Calculated properties

Within PBEsol, SrHfRu4Si4 in C2/m is found to have an a-axis lattice constant of 10.30 Å, a b of 4.127 Å, a c-axis length of 8.292 Å, a crystal density of 8.048 g/cm^3, a ⟨dNN⟩ of 2.474 Å and a cell angle beta (conventional cell) of 113.6 °.
a (001)-oriented rocksalt lead monoselenide surface (18.5 Å film) was studied in SCAN, where its ionisation energy equals 4.6 eV.